Formula & Space group & Functional & 4d-projected local density of states at the Fermi level per eV per strontium atom & 4d-projected local density of states at the Fermi level per eV per zirconium atom & 5s-projected local density of states at the Fermi level per eV per antimony atom & 5p-projected local density of states at the Fermi level per eV per antimony atom \\
\hline
SrZrSb2 & R-3m & r2SCAN+rVV10 & 0.13 & 0.33 & 0.002 & 0.13 \\